Simulation summary

With LAK on r2SCAN geometries, we obtain for a Ga atom (neighbours O at 1.88, 1.90 and 1.92 Å; nearest metal Ga at 2.81 Å; 1.78 Å from the defect) with the most spin in its sphere at an O vacancy with two H 3.0 Å away (charge +1; as H2; the missing O was bonded to 1 Ga and 2 Zn; the metals nearest to the vacant site are Ga at 1.8 Å, Zn at 2.6 Å, Zn at 2.8 Å, In at 3.1 Å and Ga at 3.7 Å) in a-InGaZnO₄ at a low density of 4.75 g/cm³ (remark: not checked against measurements; a learned potential made the glass; the structure isn't a minimum in HSE06; the isotropic part lacks core polarization; this form is never the stable one in HSE06) an isotropic hyperfine coupling a_iso of gallium-69 of 3029 MHz, a ⁶⁹Ga principal hyperfine coupling (smallest in magnitude) of 2953 MHz, an intermediate-magnitude principal value of the ⁶⁹Ga hyperfine tensor of 2955 MHz and a principal ⁶⁹Ga hyperfine coupling constant of largest magnitude of 3180 MHz.